r²SCAN+rVV10 gives F-43m GaAs(100) on P-4m2 AlInP2(001) [zincblende (100)], fit 4 a potential energy step across the interfacial dipole layer of -0.15 eV.
r²SCAN with HSE06 band edges gives La incorporated on the Ba sublattice in ZnBa2Si2O7 (C2/c, No. 15) (growth conditions giving the lowest defect formation energy) (remark: further charges may be stable) a defect formation energy E^f for a mid-gap Fermi level of 0.00 eV.
r²SCAN predicts that AuAgY2 (P4/mmm, No. 123) has an electric field gradient Vzz at Au of 5.48 ×10²¹ V/m² and a η of the EFG at Au of 0.00.
r²SCAN+rVV10 gives UAg2Rb2Te4 (C2/m, No. 12) a net spin moment of 0.00 μ_B/atom.
r²SCAN predicts that SnMnLi2S4 (Pc, No. 7) has a one-dimensional rms displacement of Li atoms at 298 K of 0.149 Å, a one-dimensional rms displacement of Mn atoms at 298 K of 0.122 Å, a one-dimensional rms displacement of Sn atoms at 298 K of 0.107 Å and a one-dimensional rms displacement of S atoms at 298 K of 0.118 Å.
HSE predicts that a vacancy on the Se sublattice in SnBeAg2Se4 (I-4, No. 82) (remark: further charges may be stable) has a trap level Et − Ev (+/0) of 0.07 eV and a trap depth Ec − Et (+/0) of 1.36 eV.
r²SCAN gives Pd7Co (Fm-3m, No. 225) an optical dielectric constant (real part, 633 nm) of -15 and an imaginary dielectric function ε2(633 nm) of 20.
r²SCAN + SOC predicts that NiSe4 (P21/c, No. 14) has a magnetocrystalline anisotropy constant of 0.054 MJ/m³ and a magnetocrystalline anisotropy energy of 0.036 meV per magnetic atom.
r²SCAN with HSE06 band edges predicts that K incorporated on the Ba sublattice in VBa2N3 (Cmce, No. 64) (8f position, fractional coordinates 0, 0.06, 0.15, synthesis conditions most favouring the defect) has a defect formation energy E^f for a mid-gap Fermi level of 0.36 eV.
r²SCAN predicts that the 193Ir Mössbauer resonance in GaIrBa4 (C2/c, No. 15) has a Mössbauer quadrupole splitting of iridium of -2.16 mm/s, an electric field gradient Vzz at Ir of -13.9 ×10²¹ V/m² and a η of the EFG at Ir of 0.22.
r²SCAN gives ZrNb3S6 (P6322) a magnitude of e²qQ/h at the S site of 3.30 MHz and a position of the highest-frequency peak in the sulfur NQR spectrum of 1.72 MHz.
r²SCAN gives the 197Au Mössbauer resonance in AuPt3Sr2As4 (P-4m2, No. 115) a Mössbauer quadrupole splitting of gold of -0.30 mm/s, an electric field gradient Vzz at Au of -2.87 ×10²¹ V/m² and a η of the EFG at Au of 0.00.
r²SCAN gives GeSiS4 (I-4, No. 82) a one-dimensional rms displacement of Ge atoms at 298 K of 0.095 Å, a one-dimensional rms displacement of Si atoms at 298 K of 0.094 Å and a one-dimensional rms displacement of S atoms at 298 K of 0.111 Å.
r²SCAN predicts that IrMnSrO6 (P312, No. 149) has a Néel temperature of 196 K, a magnetic ordering temperature in the mean-field approximation of 440 K, a magnon bandwidth of 84 meV and a spin-wave velocity along the fastest direction of 25 km/s.
r²SCAN+U with HSE06's shift gives glassy SiO2–La2O3–Al2O3–B2O3 (84.4 mol% SiO2, 6.9 mol% La2O3, 5.8 mol% Al2O3, 2.9 mol% B2O3) (remark: a learned potential made the glass) a calculated E_Tauc of 6.557 eV and a refractive index n at λ = 633 nm of 1.550.
r²SCAN predicts that IrMgY4 (F-43m, No. 216) has an electric field gradient Vzz at Ir of 29.1 ×10²¹ V/m² and a η of the EFG at Ir of 0.00.
r²SCAN gives the 197Au Mössbauer resonance in Au2PdRhSr8 (P2/m, No. 10) a Mössbauer quadrupole splitting of gold of -0.39 mm/s, an electric field gradient Vzz at Au of -3.68 ×10²¹ V/m² and a η of the EFG at Au of 0.05.
r²SCAN+rVV10 gives α-In2Se3 monolayer (octahedral In down)/MoSi2 (110) an E_vac(with sheet) − E_vac(without sheet) of -0.378 eV.
r²SCAN predicts that the 193Ir Mössbauer resonance in IrSrBN (P4/nmm, No. 129) has a Mössbauer quadrupole splitting of iridium of 2.29 mm/s, an electric field gradient Vzz at Ir of 14.9 ×10²¹ V/m² and a η of the EFG at Ir of 0.00.
r²SCAN+rVV10 predicts that HgCsTe2 (Cccm, No. 66) has a magnitude of e²qQ/h at the Hg site of 60.3 MHz and a position of the highest-frequency peak in the mercury NQR spectrum of 31.5 MHz.
r²SCAN + SOC gives Sn3In2S7 (P21/m, No. 11) (remark: The undoped crystal's own electrons and holes change the coefficient by 10 μV/K or more up to 10¹⁸ per cm³ at 600 K and up to 10¹⁹ at 900 K, and the second set's often at heavier doping and lower temperature too. Those values hang on the gap, and on giving electrons and holes the same relaxation time. r2SCAN usually makes a gap too narrow. HSE06 gives these bands a gap of 1.02 eV) an intrinsic S(300 K) along the σ_max axis of -187 uV/K, an intrinsic S(900 K) along the σ_max axis of -14 uV/K, a Seebeck coefficient S of the undoped material at 300 K along the axis of second-highest conductivity of -228 uV/K, a Seebeck coefficient S of the undoped material at 600 K along the axis of second-highest conductivity of -47 uV/K and a Seebeck coefficient S of the undoped material at 900 K along the axis of second-highest conductivity of -26 uV/K.
r²SCAN gives a complex of Y incorporated on the Ge sublattice and Y incorporated on the Ge sublattice in quartz-type GeO2 (remark: Y_Ge–Y_Ge(-2) is lower with its parts further apart; Y_Ge–Y_Ge(-2) may not be converged) a metastable trap level Et − Ev (-/2-) of 2.24 eV.
r²SCAN with HSE06 band edges gives Nb incorporated on the Sn sublattice in SnBaF6 (R-3, No. 148) a trap level Et − Ev (+/0) of 5.99 eV, a trap depth Ec − Et (+/0) of 1.86 eV and a trap depth Ec − Et (0/-) of 1.02 eV.
HSE06 + SOC predicts that free carriers (electrons) in B2 CsBr has a thermoelectric power at 300 K and a carrier density of 1e+18 cm⁻³ of -340 uV/K, a thermoelectric power at 300 K and a carrier density of 1e+19 cm⁻³ of -158 uV/K and a thermoelectric power at 300 K and a carrier density of 1e+20 cm⁻³ of -55 uV/K.